DFT results

compound & space group & method & ρ$_{calc}$ [g/cm³] & formation energy ΔE$_{cp}$ relative to the most competing phases [meV per atom] & D(E$_F$) [per eV per atom] \\
\hline
Mo$_3$N$_4$ & Pnnm & PBEsol & 7.69 & 31 & 0.11 \\